DFT results

According to DFT-r2SCAN, Ta4W (C2/m, #12) has a density of states within about 0.2 eV of the Fermi level of 1.006 states/eV per atom.
According to BEEF-vdW, Fe4Pt3Ni2 (C2/m) has a density of states within about 0.2 eV of the Fermi level of 0.725 states/eV per atom, a spin polarisation near the Fermi level of -54.48 % and a largest spin moment on one atom of 2.824 μB.